V$_2$CO$_2$ (I-4m2), sheet, 2 layers by DFT-LDA → net magnetization 0.14 μB per atom
FeB-type MnB (001), 8.2 Å film by DFT (PBE) → net magnetization 0.79 μB per atom
VSn$_2$S$_3$Se$_3$ (Cm), sheet, 1 layer by DFT-LDA → net magnetization 0.05 μB per atom
SrCo$_2$P$_2$ (I4/mmm) by r2SCAN meta-GGA → net magnetization 0.19 μB per atom
Co, (111) film, about 8 Å thick, with Fe for the outermost Co by PW91 → net magnetization 2.01 μB per atom
FeNiB (010) (Ima2), 7.5 Å film by DFT-LDA → net magnetization 0.78 μB per atom
Fe$_2$As (P4/nmm) by r2SCAN meta-GGA → net magnetization 1.62 μB per atom
B2 NiMn by DFT (PBE) → net magnetization 2.21 μB per atom
VTaTe$_4$ (P2/m), sheet, 2 layers by LDA (VWN) → net magnetization 0.14 μB per atom
YMnAl, (100) film, about 10 Å thick (on the ordered crystal's own axes) by r2SCAN meta-GGA → net magnetization 1.19 μB per atom
CrPSe4 (C2/m), sheet, 1 layer by rev-vdW-DF2 → net magnetization 0.50 μB per atom
MnNiCl2Br2 (C2/m), sheet, 1 layer by DFT-LDA → net magnetization 1.17 μB per atom
Fe$_2$Co$_2$Ni (001) (C2/m), 5.5 Å film by DFT (PBE) → net magnetization 1.97 μB per atom
VNiSi (110) (F-43m), 7.7 Å film by DFT (PBE) → net magnetization 0.00 μB per atom
MnBi$_2$S$_4$ (R-3m) by DFT-LDA → net magnetization 0.71 μB per atom
half-Heusler NiMnSb (F-43m), (110) surface, 8.3 Å film by DFT (PBE) → net magnetization 1.33 μB per atom
Fe2RhCo (Cmcm), (001) surface, 4.1 Å film by DFT (PBE) → net magnetization 2.18 μB per atom
CdHfRe$_2$Fe$_2$ (Pm) by DFT (PBEsol) → net magnetization 0.43 μB per atom
NiCu (110) (Pm-3m), 11.8 Å film by DFT (PBEsol) → net magnetization 0.13 μB per atom
FeCoB (Fmmm), (110) surface, 7.1 Å film by LDA (VWN) → net magnetization 0.97 μB per atom
NbN, (10-10) film, about 8 Å thick, with Mo for the outermost Nb by DFT (PBE) → net magnetization 0.20 μB per atom
Mn2SbPSe6 (R3) by DFT-LDA → net magnetization 0.79 μB per atom
FeCo$_3$ (111) (Pm-3m), 4.0 Å film by r2SCAN meta-GGA → net magnetization 2.15 μB per atom
RuCoNi (11-20) (P3m1), 3.9 Å film by DFT (PBEsol) → net magnetization 0.88 μB per atom